{"compound": "monoclinic SrCa5S6", "space_group": "C2/m, No. 12", "system": "(010) face, 18.1 Å film", "method": "DFT (PBEsol)", "E_vac − E_CBM [eV]": 2.73}
{"compound": "cubic PdSeS", "space_group": "P2_13, No. 198", "method": "DFT (PBEsol)", "average DOS within approximately ±0.4 eV of the Fermi level [states/eV per atom]": 0.588}
{"compound": "monoclinic Tl2HfSe3", "space_group": "P2_1/m, No. 11", "system": "2D sheet, 2 layers", "method": "r2SCAN meta-GGA", "CBM effective mass [m₀]": 0.52}
{"compound": "monoclinic Sc3Ag3Te2Se4", "space_group": "C2/m, No. 12", "method": "DFT-LDA", "remark": "doubtful: it includes the strain energy of another functional's geometry", "enthalpy of formation [eV per atom]": -0.95}
{"compound": "triclinic Ag2PdSnF8", "space_group": "P-1, No. 2", "system": "(110) face, 11.2 Å film", "method": "HSEsol", "E_vac − E_VBM [eV]": 7.88}
{"compound": "orthorhombic Ag2SiSe3", "space_group": "Cmc2_1, No. 36", "method": "HSE06 hybrid DFT", "calculated minimum direct energy gap [eV]": 1.821}
{"compound": "ScIrGa2", "system": "(110) film, about 8 Å thick (on the ordered crystal's own axes), with Hf for the outermost Sc", "method": "r2SCAN meta-GGA", "E_vac − EF [eV]": 3.77}
{"compound": "Ni3Fe", "space_group": "P4/mmm", "system": "(110) surface, 3.5 Å film", "method": "HSE06 hybrid DFT", "magnetization M [μ_B/atom]": 1.50}
{"compound": "Ti5NbRu6", "space_group": "Immm", "system": "neutral Ti vacancy (site 2 of 3), 24-atom cell, from the pure elements", "method": "DFT (PBEsol)", "defect formation energy [eV]": 3.46}
{"compound": "monoclinic Ir14PtAl3", "space_group": "Pm, No. 6", "system": "far pair", "method": "SG4", "average DOS within approximately ±0.4 eV of the Fermi level [states/eV per atom]": 0.870}
{"compound": "Mn6Fe3Co2Ni", "space_group": "Cm", "method": "MACE-MPA-0 (machine-learned potential)", "mean atomic volume [Å³ per atom]": 10.6}
{"compound": "orthorhombic Hf6Ti6Al3In", "space_group": "Fmm2, No. 42", "method": "PET-OMAD-S (machine-learned potential)", "mean atomic volume [Å³ per atom]": 18.5}